DFT results

RbCuO2 (space group Cmcm)
functional: r2SCAN
depth of the self-trapped electron's level: 0.94 eV
electron self-trapping energy: 0.38 eV
self-trapping energy of an electron on a metal or metalloid: 0.38 eV

Bi<sub>3</sub>O<sub>6</sub>Y (space group No. 148)
functional: r2SCAN+rVV10
depth of the self-trapped electron's level: 1.97 eV
electron self-trapping energy: 0.59 eV
self-trapping energy of an electron on a metal or metalloid: 0.59 eV